Relaxed structures from a DFT study of these cases:
- N on O's site with added F near the interface of amorphous HfO2 on amorphous In2O3
- N on O's site near the interface of amorphous HfO2 on amorphous In2O3

They can include metastable forms and reference structures, such as a clean host or a free molecule. Learned potentials proposed many of the starting structures, and made any amorphous part.

A periodic cell (FHf40In52NO157, charge +2), relaxed in r2SCAN:
251
Lattice="11 0 0 0 11 0 0 0 26.2338" pbc="T T T"
O 10.878 9.492 0.008
Hf 7.718 8.123 0.241
Hf 5.593 5.469 0.34
O 9.528 7.159 0.294
O 5.82 9.452 0.278
O 10.981 4.572 0.402
O 3.893 6.425 0.519
O 1.058 0.844 0.554
In 1.8 5.688 0.596
In 9.825 0.227 0.651
O 7.726 0.867 0.75
O 2.721 3.679 0.986
O 2.776 9.703 1.1
In 5.728 0.332 1.406
In 0.76 2.905 1.382
In 4.26 8.282 1.374
O 3.789 1.279 1.595
O 6.519 7.143 1.632
O 8.655 9.352 1.678
O 9.898 1.998 1.884
In 10.732 8.337 1.895
In 7.921 2.867 2.046
O 5.596 4.589 2.112
O 1.541 7.285 2.059
In 2.124 0.172 2.443
O 6.106 2.009 2.651
In 4.196 3.07 2.699
O 1.012 4.795 2.871
O 0.194 10.217 3.04
O 8.248 4.709 3.063
O 1.377 1.984 3.27
O 5.627 10.184 3.265
O 4.269 7.508 3.363
In 7.49 9.197 3.353
In 6.488 5.946 3.453
In 10.146 5.372 3.588
In 2.374 6.461 3.765
O 10.053 7.496 3.754
In 10.305 1.467 3.905
O 8.262 1.994 4.102
O 3.516 4.524 4.161
O 7.168 7.579 4.499
O 2.684 10.587 4.494
In 6.346 0.968 4.586
In 1.588 3.64 4.625
O 4.362 2.005 4.661
O 10.447 3.455 4.783
In 4.229 9.064 4.809
In 0.783 9.596 4.991
O 7.864 10.432 4.983
O 2.237 8.073 5.241
O 6.399 5.015 5.418
In 8.281 3.611 5.473
O 1.29 5.619 5.54
O 9.202 5.523 5.625
O 10.744 0.506 5.675
In 8.954 7.552 5.671
In 4.793 3.714 5.824
In 3.221 0.884 6.134
O 5.112 10.704 6.197
O 6.712 2.39 6.25
O 1.896 2.622 6.418
O 10.358 8.946 6.455
O 4.598 7.918 6.598
In 9.003 10.614 6.649
In 10.746 4.984 6.933
In 2.615 6.752 6.952
In 5.998 6.361 7.109
O 4.15 5.207 7.228
O 7.532 7.951 7.165
O 9.649 3.166 7.444
In 0.365 1.684 7.471
O 4.231 2.332 7.5
O 1.943 10.96 7.624
In 5.74 9.37 7.79
In 6.034 1.413 7.95
O 1.498 5.032 8.132
O 9.963 6.479 8.229
O 7.467 10.818 8.201
O 10.206 0.181 8.318
In 2.946 3.647 8.484
O 1.613 7.713 8.476
In 0.401 9.346 8.5
O 7.214 5.224 8.618
In 8.193 7.257 9.087
O 5.921 7.768 9.098
O 4.792 10.949 9.136
O 1.477 2.226 9.331
In 8.679 3.638 9.312
In 2.668 0.417 9.631
O 6.679 2.442 9.645
In 0.596 6.16 9.621
O 9.529 8.936 9.642
In 8.867 0.003 9.906
O 10.334 4.534 10.131
O 3.999 4.206 10.151
In 5.988 4.489 10.189
O 1.291 10.033 10.361
O 9.389 1.957 10.602
O 3.334 7.388 10.887
In 5.561 0.808 10.971
In 0.372 2.982 11.037
In 5.381 8.015 11.086
O 7.761 7.422 11.19
O 3.618 1.399 11.271
O 7.744 4.389 11.37
O 0.303 7.181 11.391
O 1.567 4.752 11.565
O 6.183 9.876 11.649
O 5.579 5.982 11.706
In 3.514 5.444 11.821
In 9.549 8.325 11.77
In 1.889 8.581 11.766
O 9.069 10.42 11.934
In 8.353 2.736 12.436
O 6.791 1.386 12.478
O 0.939 1.7 12.689
In 7.447 5.982 12.769
F 2.413 10.387 12.834
O 10.215 3.707 12.942
In 0.045 5.58 12.856
In 3.04 2.278 13.076
In 10.65 0.029 13.176
O 4.469 8.42 13.177
O 0.097 8.998 13.249
O 4.354 3.898 13.264
In 7.37 10.52 13.264
O 9.307 6.831 13.394
N 3.14 7.957 13.617
O 3.312 6.497 13.8
O 9.261 1.524 13.979
O 7.274 3.633 14.286
O 1.635 3.875 14.259
Hf 0.14 2.622 14.584
O 6.167 6.218 14.584
O 8.744 9.411 14.582
O 3.703 1.054 14.655
O 0.57 6.361 14.755
Hf 5.423 4.208 14.935
In 2.315 10.428 14.898
Hf 10.409 8.077 15.045
O 0.535 0.527 15.079
Hf 4.676 7.874 15.11
O 6.902 0.383 15.163
Hf 2.23 5.445 15.514
Hf 8.009 2.19 15.629
O 1.261 8.781 15.647
O 9.725 3.557 15.697
O 6.469 8.516 15.768
O 3.602 3.964 15.987
O 3.966 9.667 16.002
Hf 4.97 0.629 16.221
O 9.131 6.428 16.199
O 5.931 2.566 16.292
O 3.34 7.033 16.418
Hf 8.077 10.017 16.476
O 9.171 0.781 16.582
O 0.955 2.411 16.59
Hf 7.231 6.808 16.585
O 5.814 5.287 16.783
O 9.99 9.193 16.823
Hf 9.432 4.679 17.314
O 1.587 5.01 17.336
Hf 0.114 0.786 17.401
Hf 2.196 8.449 17.416
O 8.086 3.174 17.511
O 6.261 10.674 17.489
O 3.66 1.134 17.622
Hf 2.59 3.114 17.679
O 7.828 8.313 17.832
O 1.491 10.365 17.827
Hf 6.314 3.929 18.109
O 0.618 7.441 18.122
O 7.721 5.57 18.322
O 4.438 3.397 18.569
O 10.59 4.414 18.847
Hf 9.908 8.6 18.841
O 8.51 10.343 18.793
O 10.099 1.536 19.038
O 1.517 1.647 18.953
O 3.169 9.032 19.145
Hf 6.581 9.644 19.153
O 5.827 7.804 19.341
Hf 2.934 0.121 19.388
Hf 1.181 5.798 19.409
O 3.103 6.306 19.508
O 2.15 3.885 19.618
O 9.053 7.206 19.943
O 4.966 10.661 19.938
O 6.138 4.451 20.132
Hf 0.252 2.891 20.157
O 10.514 9.886 20.25
Hf 7.147 6.393 20.279
Hf 8.956 0.568 20.429
Hf 4.014 7.662 20.494
O 7.211 1.776 20.576
Hf 4.114 3.612 20.55
O 0.501 7.399 20.642
O 3.679 1.658 20.784
O 7.221 10.211 21.053
O 0.309 4.879 21.197
O 1.94 10.717 21.203
O 9.595 2.445 21.348
O 8.454 5.1 21.295
O 5.465 6.673 21.506
Hf 5.652 0.736 21.566
Hf 0.853 9.072 21.744
Hf 7.464 3.46 21.847
Hf 9.913 6.498 21.871
O 1.113 2.436 21.992
O 3.216 4.698 21.963
O 7.8 7.551 22.022
O 2.78 8.046 22.032
O 5.388 2.805 22.163
O 9.338 0.09 22.375
O 10.015 8.494 22.646
O 4.261 10.892 22.733
Hf 2.49 1.037 22.827
Hf 8.062 9.532 22.904
Hf 1.34 4.411 23.033
O 6.457 4.781 23.167
O 0.673 6.434 23.197
Hf 10.241 1.746 23.302
Hf 6.466 6.8 23.408
O 6.79 0.311 23.496
O 8.227 2.767 23.53
Hf 4.445 4.385 23.625
O 6.162 8.829 23.636
O 0.828 0.561 23.825
O 3 2.806 23.806
O 1.159 9.011 23.825
O 9.243 6.25 23.915
O 10.775 3.615 24.006
O 4.556 6.425 23.967
Hf 2.618 7.29 24.013
O 2.517 5.204 24.502
Hf 5.028 10.283 24.551
Hf 10.475 7.851 24.707
O 8.58 8.986 24.808
O 3.152 0.427 24.863
O 3.521 8.898 24.925
O 9.36 1.085 25.024
Hf 7.436 1.753 25.116
In 9.405 4.699 25.315
O 6.903 6.54 25.416
O 5.003 3.865 25.505
Hf 1.773 10.103 25.547
O 5.496 1.103 25.585
O 1.275 7.334 25.607
In 3.558 2.237 25.879
O 7.836 3.58 26.189

A periodic cell (FHf40In52NO157, charge +3, net moment 1 μB), relaxed in r2SCAN:
251
Lattice="11 0 0 0 11 0 0 0 26.2338" pbc="T T T"
O 10.873 9.48 0.021
Hf 7.714 8.136 0.218
Hf 5.545 5.494 0.326
O 9.518 7.167 0.314
O 5.833 9.488 0.26
O 10.955 4.556 0.482
In 1.823 5.63 0.541
In 9.782 0.199 0.618
O 1.069 0.79 0.55
O 3.856 6.456 0.578
O 7.716 0.874 0.729
O 2.699 3.65 0.983
O 2.704 9.577 1.187
In 0.749 2.802 1.262
In 5.74 0.359 1.388
In 4.362 8.313 1.417
O 3.787 1.257 1.585
O 6.455 7.221 1.64
O 8.639 9.375 1.673
O 9.895 1.954 1.854
In 10.662 8.397 1.91
In 7.937 2.89 2.029
O 5.568 4.617 2.1
O 1.492 7.262 2.105
In 2.132 0.17 2.455
O 6.113 2.035 2.632
In 4.188 3.071 2.692
O 1.109 5.112 2.863
O 8.253 4.773 2.973
O 0.205 10.232 3.084
O 1.397 2.06 3.209
O 5.6 10.191 3.227
In 7.457 9.218 3.343
In 6.501 5.959 3.428
O 4.266 7.559 3.421
In 10.137 5.394 3.537
O 10.059 7.502 3.731
In 10.313 1.47 3.879
In 2.46 6.51 3.888
O 8.281 2.063 4.088
O 3.519 4.542 4.174
O 7.186 7.587 4.482
O 2.682 10.622 4.496
In 6.354 1.007 4.558
O 4.359 2.046 4.644
O 10.489 3.512 4.6
In 1.6 3.672 4.634
In 4.249 9.122 4.863
O 7.894 10.489 4.919
In 0.815 9.66 5.065
O 2.262 8.114 5.332
O 6.433 5.046 5.392
In 8.327 3.636 5.497
O 9.282 5.524 5.648
O 1.35 5.62 5.614
In 8.991 7.556 5.616
O 10.713 0.537 5.679
In 4.811 3.763 5.822
In 3.211 0.931 6.123
O 6.706 2.445 6.202
O 5.116 10.742 6.153
O 1.827 2.611 6.418
O 10.372 8.946 6.467
In 8.99 10.609 6.64
O 4.644 7.965 6.657
In 10.807 4.998 7.013
In 6.07 6.396 7.075
In 2.655 6.781 7.053
O 7.625 7.938 7.139
O 4.23 5.25 7.278
O 9.663 3.164 7.378
In 0.344 1.623 7.525
O 4.217 2.383 7.458
O 1.896 10.924 7.567
In 6.024 1.412 7.843
In 5.767 9.383 7.851
O 7.429 10.817 8.079
O 1.596 5.067 8.185
O 10.117 6.515 8.302
O 10.134 0.132 8.384
In 0.313 9.273 8.545
In 2.973 3.63 8.55
O 7.305 5.2 8.573
O 1.674 7.735 8.616
O 4.749 0.001 8.987
In 8.303 7.2 9.045
O 6.079 7.712 9.105
In 8.673 3.538 9.297
O 1.522 2.178 9.365
In 2.684 0.336 9.544
O 6.63 2.477 9.556
O 9.518 8.889 9.744
In 0.681 6.079 9.754
O 10.425 4.368 9.986
In 8.677 10.871 9.999
In 6.003 4.623 10.13
O 4.047 4.123 10.245
O 1.251 10.085 10.383
O 3.841 8.308 10.498
O 9.293 1.867 10.618
In 5.602 0.945 10.803
O 6.733 10.142 10.876
N 3.116 7.446 11.027
In 0.34 2.877 11.089
O 7.9 7.217 11.211
In 5.976 8.143 11.152
O 3.615 1.012 11.325
O 7.723 4.347 11.331
O 1.621 4.84 11.535
O 0.275 7.178 11.476
O 5.553 6.07 11.694
In 9.523 8.295 11.894
In 1.588 8.779 11.886
In 3.613 5.266 12.048
O 8.994 10.34 12.113
In 8.275 2.675 12.404
O 6.646 1.368 12.521
O 1.009 1.7 12.773
O 10.198 3.713 12.862
In 7.554 5.824 12.868
In 3.078 2.127 12.983
In 0.143 5.547 12.98
O 4.446 3.638 13.176
O 5.713 8.838 13.171
In 7.089 10.434 13.2
O 0.15 9.056 13.368
O 9.38 6.818 13.495
F 3.024 9.004 13.472
In 10.196 10.877 13.697
O 9.223 1.668 14.018
O 3.85 6.099 14.107
O 7.247 3.752 14.221
O 1.536 4.065 14.258
O 3.638 0.981 14.6
Hf 0.159 2.693 14.573
O 6.394 6.283 14.594
O 8.805 9.419 14.675
O 0.71 6.473 14.784
Hf 4.748 8.005 14.788
Hf 5.334 4.358 14.869
In 2.261 10.467 14.998
O 6.917 0.402 15.145
O 0.501 0.572 15.162
Hf 10.425 8.014 15.211
Hf 2.379 5.548 15.538
Hf 7.961 2.289 15.614
O 9.706 3.658 15.673
O 1.253 8.812 15.711
O 3.575 3.909 15.949
O 6.347 8.512 15.868
O 4.021 9.725 15.896
Hf 4.975 0.651 16.188
O 5.908 2.641 16.214
O 9.181 6.521 16.279
O 3.408 7.205 16.341
Hf 8.075 10.104 16.526
O 9.153 0.859 16.563
O 0.926 2.468 16.594
Hf 7.183 6.852 16.569
O 5.746 5.351 16.759
O 10.041 9.334 16.906
Hf 9.413 4.724 17.327
Hf 0.116 0.807 17.421
O 1.729 5.087 17.397
Hf 2.259 8.46 17.436
O 8.054 3.224 17.499
O 6.254 10.741 17.494
O 3.68 1.164 17.599
Hf 2.577 3.152 17.666
O 7.849 8.37 17.827
O 1.582 10.426 17.777
Hf 6.268 3.981 18.063
O 0.637 7.479 18.129
O 7.681 5.608 18.305
O 4.419 3.427 18.566
O 10.623 4.443 18.817
O 8.492 10.401 18.803
O 1.511 1.672 18.947
Hf 9.914 8.625 18.856
O 10.091 1.57 19.044
O 3.177 9.058 19.185
Hf 6.575 9.678 19.151
Hf 2.949 0.156 19.37
Hf 1.21 5.823 19.409
O 5.842 7.835 19.376
O 3.134 6.324 19.552
O 2.148 3.899 19.651
O 9.062 7.202 19.942
O 4.971 10.706 19.93
O 6.133 4.469 20.117
Hf 0.253 2.92 20.157
Hf 7.148 6.406 20.27
O 10.518 9.913 20.254
Hf 8.95 0.6 20.436
Hf 4.104 3.646 20.546
Hf 4.032 7.689 20.529
O 7.212 1.791 20.595
O 0.513 7.425 20.658
O 3.68 1.688 20.787
O 7.211 10.221 21.059
O 0.3 4.899 21.205
O 1.946 10.735 21.2
O 8.45 5.119 21.303
O 9.598 2.471 21.353
O 5.473 6.672 21.535
Hf 5.643 0.763 21.562
Hf 7.466 3.478 21.845
Hf 0.861 9.094 21.756
Hf 9.916 6.517 21.864
O 1.108 2.454 22.003
O 3.215 4.717 21.994
O 7.811 7.567 22.029
O 2.791 8.059 22.068
O 5.386 2.831 22.17
O 9.335 0.106 22.378
O 10.024 8.51 22.659
O 4.261 10.904 22.735
Hf 2.484 1.04 22.824
Hf 8.062 9.544 22.896
Hf 1.337 4.423 23.036
O 6.47 4.778 23.197
O 0.672 6.439 23.223
Hf 10.249 1.759 23.293
Hf 6.485 6.797 23.412
O 6.791 0.314 23.5
O 8.241 2.781 23.525
Hf 4.46 4.376 23.624
O 6.171 8.825 23.653
O 0.824 0.553 23.809
O 3.012 2.798 23.816
O 9.238 6.257 23.929
O 1.166 9 23.852
O 4.572 6.411 24.02
Hf 2.631 7.288 24.032
O 10.798 3.616 24.051
O 2.506 5.201 24.536
Hf 5.033 10.29 24.541
Hf 10.479 7.846 24.71
O 8.59 9.001 24.814
O 3.143 0.4 24.885
O 9.365 1.095 25.015
O 3.533 8.889 24.954
Hf 7.439 1.761 25.094
In 9.406 4.702 25.326
O 6.904 6.541 25.44
O 4.986 3.875 25.523
O 5.491 1.125 25.565
O 1.277 7.33 25.645
Hf 1.79 10.059 25.57
In 3.576 2.223 25.865
O 7.845 3.575 26.181

A periodic cell (FHf40In52NO157, charge +3, net moment 1 μB), relaxed in r2SCAN:
251
Lattice="11 0 0 0 11 0 0 0 26.2338" pbc="T T T"
O 10.87 9.46 0.016
Hf 7.712 8.116 0.209
Hf 5.574 5.449 0.329
O 9.518 7.142 0.303
O 5.838 9.46 0.258
O 1.073 0.77 0.546
O 10.963 4.543 0.461
In 1.833 5.611 0.515
In 9.781 0.179 0.609
O 3.881 6.412 0.567
O 7.716 0.862 0.726
O 2.705 3.629 0.977
In 0.753 2.789 1.243
O 2.709 9.553 1.178
In 5.751 0.327 1.393
In 4.36 8.278 1.38
O 3.799 1.231 1.583
O 6.492 7.191 1.655
O 8.639 9.361 1.664
O 9.899 1.944 1.833
In 10.656 8.371 1.901
In 7.937 2.863 2.027
O 5.585 4.584 2.108
O 1.478 7.225 2.094
In 2.139 0.149 2.437
O 6.121 2.004 2.637
In 4.196 3.041 2.688
O 1.093 5.089 2.851
O 8.251 4.724 3.017
O 0.21 10.211 3.064
O 1.406 2.045 3.193
O 5.636 10.161 3.24
In 7.482 9.15 3.343
In 6.5 5.927 3.446
O 4.271 7.522 3.384
In 10.132 5.396 3.557
O 9.995 7.503 3.725
In 10.334 1.454 3.848
In 2.468 6.481 3.861
O 8.294 1.999 4.084
O 3.526 4.503 4.162
O 7.156 7.555 4.524
O 2.71 10.591 4.466
In 6.38 0.956 4.559
O 4.393 1.996 4.641
O 10.483 3.492 4.589
In 1.593 3.667 4.614
In 4.264 9.079 4.83
In 0.828 9.638 5.034
O 7.889 10.412 4.952
O 2.261 8.092 5.297
O 6.44 4.982 5.404
In 8.33 3.598 5.473
O 10.749 0.527 5.644
O 1.325 5.615 5.582
O 9.264 5.51 5.65
In 8.96 7.54 5.668
In 4.824 3.693 5.818
In 3.246 0.893 6.098
O 6.739 2.366 6.228
O 5.15 10.687 6.172
O 1.895 2.613 6.38
O 10.371 8.937 6.44
O 4.639 7.888 6.596
In 9.02 10.627 6.621
In 10.78 5.017 7.022
In 2.666 6.744 7.01
In 6.036 6.319 7.103
O 4.2 5.177 7.228
O 7.564 7.905 7.194
O 9.668 3.149 7.348
In 0.396 1.646 7.461
O 4.241 2.306 7.49
O 1.959 10.926 7.521
In 5.788 9.311 7.789
In 6.044 1.353 7.892
O 1.581 5.047 8.145
O 7.497 10.783 8.181
O 10.238 0.123 8.296
O 10.098 6.603 8.258
In 2.988 3.621 8.51
In 0.317 9.183 8.493
O 7.254 5.184 8.603
O 1.75 7.716 8.597
In 8.24 7.181 9.104
O 5.918 7.68 9.103
O 4.827 10.859 9.055
O 1.512 2.191 9.308
In 8.659 3.546 9.254
In 2.678 0.331 9.502
O 6.67 2.401 9.592
In 0.709 6.105 9.704
O 9.493 8.905 9.681
O 10.394 4.446 9.89
In 8.902 10.961 9.899
O 3.997 4.269 10.177
In 5.994 4.464 10.194
O 1.249 10.023 10.284
O 9.4 1.915 10.564
In 5.622 0.706 10.875
In 0.366 3.006 10.998
O 3.66 1.226 11.137
In 5.521 7.901 11.112
O 7.784 7.31 11.21
O 7.789 4.346 11.28
O 3.407 7.427 11.303
O 0.298 7.193 11.405
O 1.572 4.829 11.509
O 6.254 9.793 11.61
In 1.808 8.65 11.735
O 5.61 5.895 11.81
In 9.525 8.292 11.823
In 3.549 5.358 12.006
O 9.09 10.404 11.957
O 6.787 1.326 12.413
In 8.334 2.695 12.382
O 0.949 1.803 12.668
O 10.175 3.736 12.848
In 7.559 5.839 12.828
F 2.132 10.569 12.792
In 3.08 2.009 12.944
In 0.121 5.569 12.947
In 10.703 0.07 13.13
O 4.324 3.631 13.15
O 0.087 9.012 13.261
In 7.38 10.503 13.275
O 9.378 6.802 13.428
O 4.642 8.805 13.402
N 3.403 8.633 13.603
O 9.244 1.546 13.945
O 7.185 3.711 14.181
O 1.468 4.035 14.271
O 3.867 5.967 14.305
O 3.74 0.93 14.595
Hf 0.096 2.665 14.576
O 6.427 6.32 14.582
O 8.655 9.317 14.642
O 0.729 6.512 14.716
Hf 5.254 4.319 14.822
In 2.296 10.433 14.937
O 0.528 0.568 15.042
O 6.88 0.401 15.143
Hf 10.429 8.095 15.083
Hf 4.643 7.702 15.282
Hf 7.931 2.275 15.566
O 9.654 3.626 15.635
Hf 2.262 5.439 15.566
O 1.255 8.813 15.669
O 3.523 3.839 15.975
O 6.314 8.491 15.959
O 3.886 9.624 16.128
Hf 4.952 0.636 16.231
O 5.871 2.625 16.218
O 9.272 6.485 16.248
O 9.114 0.87 16.55
Hf 7.303 6.832 16.518
Hf 8.076 10.096 16.496
O 0.859 2.431 16.597
O 3.281 7.047 16.59
O 5.709 5.432 16.706
O 10.043 9.371 16.846
Hf 9.431 4.689 17.316
Hf 0.042 0.778 17.395
O 8.009 3.239 17.448
O 1.588 4.997 17.402
Hf 2.186 8.528 17.461
O 6.267 10.737 17.492
O 3.634 1.149 17.616
Hf 2.533 3.091 17.69
O 7.896 8.351 17.81
O 1.488 10.422 17.854
Hf 6.221 4.018 17.998
O 7.689 5.611 18.246
O 0.609 7.474 18.155
O 4.39 3.438 18.547
Hf 9.893 8.616 18.816
O 8.488 10.387 18.796
O 10.561 4.417 18.871
O 10.066 1.549 19.038
O 1.481 1.656 18.962
Hf 6.569 9.666 19.143
O 3.127 9.036 19.228
Hf 2.911 0.143 19.4
Hf 1.185 5.799 19.419
O 5.834 7.827 19.364
O 3.124 6.253 19.593
O 2.123 3.874 19.661
O 9.072 7.184 19.926
O 4.958 10.695 19.91
O 6.135 4.466 20.063
Hf 0.232 2.897 20.165
Hf 7.153 6.394 20.241
O 10.495 9.871 20.255
Hf 8.939 0.574 20.436
Hf 4.094 3.655 20.53
Hf 4.023 7.65 20.523
O 7.206 1.77 20.599
O 0.526 7.381 20.691
O 3.672 1.684 20.774
O 7.198 10.207 21.052
O 0.29 4.877 21.224
O 1.923 10.731 21.218
O 8.434 5.108 21.292
O 9.582 2.449 21.357
Hf 5.624 0.756 21.54
O 5.484 6.638 21.516
Hf 0.848 9.071 21.746
Hf 7.461 3.46 21.836
Hf 9.907 6.5 21.862
O 1.091 2.433 22.019
O 3.2 4.692 22
O 7.808 7.558 22.008
O 5.378 2.832 22.143
O 2.798 8.04 22.067
O 9.332 0.085 22.379
O 10.022 8.489 22.659
O 4.256 10.895 22.729
Hf 2.47 1.025 22.839
Hf 8.057 9.526 22.891
Hf 1.327 4.404 23.044
O 6.469 4.754 23.201
Hf 10.241 1.741 23.294
O 0.652 6.415 23.251
Hf 6.492 6.773 23.394
O 6.785 0.298 23.5
O 8.23 2.765 23.52
Hf 4.457 4.361 23.618
O 6.171 8.803 23.647
O 0.816 0.541 23.832
O 3.01 2.78 23.824
O 1.168 8.986 23.84
O 9.211 6.243 23.919
O 4.57 6.396 23.988
Hf 2.637 7.275 24.021
O 10.784 3.598 24.054
O 2.507 5.187 24.538
Hf 5.035 10.274 24.528
Hf 10.481 7.824 24.703
O 8.592 8.985 24.808
O 3.144 0.374 24.884
O 9.354 1.085 25.016
O 3.541 8.866 24.952
Hf 7.43 1.748 25.089
In 9.398 4.692 25.323
O 6.892 6.53 25.433
O 4.992 3.849 25.516
O 5.49 1.098 25.569
O 1.291 7.333 25.645
Hf 1.788 10.031 25.566
In 3.581 2.198 25.864
O 7.828 3.576 26.185

A periodic cell (FHf40In52NO157, charge +3, net moment 1 μB), relaxed in r2SCAN:
251
Lattice="11 0 0 0 11 0 0 0 26.2338" pbc="T T T"
O 10.87 9.459 0.018
Hf 7.714 8.113 0.208
Hf 5.592 5.437 0.335
O 9.519 7.136 0.298
O 5.838 9.455 0.262
O 10.972 4.541 0.463
In 1.842 5.608 0.504
In 9.783 0.18 0.607
O 1.073 0.766 0.552
O 3.895 6.399 0.564
O 7.717 0.864 0.728
O 2.71 3.626 0.98
O 2.71 9.546 1.18
In 0.758 2.789 1.254
In 5.754 0.321 1.398
In 4.361 8.268 1.374
O 3.802 1.226 1.587
O 6.504 7.177 1.653
O 8.643 9.356 1.664
O 9.903 1.942 1.838
In 10.662 8.364 1.901
In 7.94 2.859 2.033
O 5.594 4.574 2.115
O 1.481 7.206 2.09
In 2.142 0.143 2.441
O 6.125 1.997 2.643
In 4.201 3.033 2.694
O 1.098 5.073 2.86
O 8.261 4.718 3.025
O 0.216 10.201 3.069
O 1.411 2.038 3.201
O 5.646 10.155 3.246
In 7.494 9.146 3.348
In 6.51 5.921 3.449
O 4.277 7.515 3.378
In 10.141 5.389 3.567
O 10.003 7.497 3.726
In 10.339 1.445 3.853
In 2.475 6.469 3.86
O 8.3 1.991 4.088
O 3.531 4.495 4.167
O 7.166 7.549 4.526
O 2.716 10.583 4.472
In 6.389 0.948 4.565
O 4.398 1.987 4.646
O 10.487 3.481 4.596
In 1.598 3.658 4.624
In 4.272 9.071 4.825
In 0.836 9.627 5.039
O 7.902 10.404 4.958
O 2.27 8.08 5.293
O 6.45 4.975 5.405
In 8.34 3.59 5.478
O 1.33 5.606 5.588
O 10.759 0.519 5.651
O 9.275 5.504 5.662
In 8.971 7.535 5.67
In 4.835 3.684 5.821
In 3.254 0.883 6.104
O 6.747 2.361 6.231
O 5.159 10.68 6.173
O 1.904 2.605 6.391
O 10.384 8.927 6.447
O 4.65 7.88 6.589
In 9.035 10.613 6.628
In 10.79 5.012 7.039
In 2.676 6.736 7.01
In 6.046 6.311 7.103
O 4.21 5.168 7.23
O 7.576 7.897 7.197
O 9.678 3.14 7.352
In 0.404 1.637 7.469
O 4.25 2.295 7.493
O 1.967 10.913 7.531
In 5.799 9.302 7.784
In 6.053 1.344 7.894
O 1.595 5.046 8.153
O 7.508 10.774 8.181
O 10.253 0.111 8.307
O 10.12 6.604 8.268
In 2.993 3.609 8.508
In 0.335 9.176 8.514
O 7.265 5.173 8.599
O 1.772 7.713 8.601
In 8.258 7.17 9.102
O 5.918 7.665 9.093
O 4.837 10.846 9.054
O 1.522 2.179 9.316
In 8.669 3.538 9.256
In 2.686 0.314 9.509
O 6.679 2.387 9.595
In 0.731 6.106 9.718
O 9.504 8.899 9.685
O 10.408 4.442 9.88
In 8.906 10.954 9.902
O 4.007 4.245 10.177
In 6.003 4.451 10.188
O 1.273 10.01 10.324
O 9.407 1.91 10.566
In 5.631 0.682 10.875
In 0.369 3.002 11
In 5.54 7.887 11.099
O 3.666 1.181 11.155
O 7.797 7.294 11.201
O 7.798 4.338 11.273
O 3.424 7.41 11.336
O 0.321 7.195 11.419
O 1.577 4.82 11.508
O 6.292 9.772 11.597
O 5.621 5.882 11.805
In 9.533 8.287 11.82
In 1.826 8.658 11.803
In 3.559 5.331 12.005
O 9.096 10.405 11.956
O 6.782 1.317 12.417
In 8.33 2.688 12.377
O 0.946 1.796 12.673
O 10.172 3.739 12.844
In 7.566 5.826 12.831
In 3.079 1.987 12.945
F 2.158 10.563 12.914
In 0.127 5.571 12.95
In 10.703 0.071 13.135
O 4.324 3.611 13.146
O 0.07 9.015 13.264
In 7.39 10.499 13.278
O 9.378 6.799 13.426
O 4.561 8.918 13.369
N 3.387 8.5 13.577
O 9.233 1.555 13.946
O 7.183 3.726 14.176
O 1.458 4.045 14.272
O 3.866 5.944 14.289
O 3.718 0.982 14.641
Hf 0.081 2.681 14.576
O 6.408 6.344 14.563
O 8.657 9.328 14.641
O 0.723 6.516 14.725
Hf 5.246 4.318 14.819
O 6.872 0.408 15.142
O 0.471 0.59 15.062
Hf 10.423 8.101 15.083
In 2.256 10.524 15.062
Hf 4.623 7.728 15.214
Hf 7.927 2.284 15.567
O 9.645 3.642 15.636
Hf 2.262 5.446 15.566
O 1.253 8.821 15.652
O 6.309 8.518 15.929
O 3.518 3.842 15.977
O 3.884 9.646 16.102
Hf 4.962 0.649 16.236
O 5.873 2.632 16.22
O 9.246 6.502 16.243
Hf 7.272 6.852 16.505
Hf 8.064 10.098 16.493
O 9.094 0.881 16.559
O 0.852 2.441 16.602
O 3.283 7.067 16.557
O 5.713 5.423 16.692
O 10.038 9.382 16.848
Hf 9.413 4.711 17.317
Hf 0.023 0.792 17.402
O 1.596 5.008 17.405
Hf 2.18 8.52 17.449
O 8.006 3.25 17.452
O 6.266 10.748 17.504
O 3.643 1.162 17.629
Hf 2.529 3.098 17.691
O 7.88 8.363 17.803
O 1.513 10.449 17.784
Hf 6.219 4.027 17.999
O 0.599 7.48 18.145
O 7.674 5.626 18.247
O 4.384 3.458 18.546
Hf 9.882 8.622 18.813
O 8.488 10.39 18.802
O 10.555 4.431 18.863
O 10.05 1.567 19.041
O 1.468 1.654 18.966
Hf 6.568 9.668 19.145
O 3.098 9.044 19.218
Hf 2.906 0.149 19.392
Hf 1.181 5.804 19.416
O 5.825 7.83 19.352
O 3.117 6.267 19.584
O 2.116 3.877 19.661
O 9.059 7.197 19.926
O 4.947 10.677 19.92
O 6.13 4.47 20.069
Hf 0.223 2.907 20.166
Hf 7.144 6.399 20.24
O 10.509 9.881 20.237
Hf 8.93 0.583 20.438
Hf 4.092 3.657 20.53
Hf 4.017 7.665 20.513
O 7.199 1.774 20.6
O 0.517 7.385 20.683
O 3.676 1.685 20.763
O 7.195 10.212 21.055
O 0.284 4.881 21.222
O 1.922 10.739 21.218
O 8.43 5.114 21.288
O 9.575 2.458 21.361
Hf 5.618 0.757 21.541
O 5.474 6.654 21.509
Hf 0.847 9.076 21.739
Hf 7.455 3.467 21.836
Hf 9.901 6.505 21.86
O 1.086 2.438 22.017
O 3.195 4.694 21.998
O 7.803 7.562 22.012
O 5.372 2.834 22.146
O 2.792 8.05 22.058
O 9.332 0.088 22.376
O 10.02 8.495 22.653
O 4.252 10.904 22.735
Hf 2.462 1.028 22.841
Hf 8.055 9.53 22.894
Hf 1.322 4.408 23.042
O 6.461 4.763 23.193
O 0.656 6.424 23.243
Hf 10.235 1.749 23.296
Hf 6.477 6.782 23.39
O 6.783 0.304 23.503
O 8.221 2.771 23.523
Hf 4.451 4.363 23.618
O 6.168 8.811 23.648
O 0.81 0.551 23.836
O 3.007 2.782 23.825
O 1.165 8.994 23.837
O 9.221 6.246 23.918
O 4.558 6.403 23.973
Hf 2.632 7.28 24.012
O 10.779 3.606 24.053
O 2.503 5.19 24.537
Hf 5.032 10.279 24.531
Hf 10.482 7.828 24.698
O 8.593 8.987 24.808
O 3.139 0.375 24.888
O 9.35 1.091 25.017
O 3.54 8.867 24.95
Hf 7.426 1.754 25.092
In 9.401 4.702 25.333
O 6.888 6.533 25.426
O 4.995 3.847 25.512
O 5.489 1.097 25.575
O 1.293 7.338 25.642
Hf 1.788 10.028 25.57
In 3.581 2.198 25.866
O 7.824 3.587 26.192
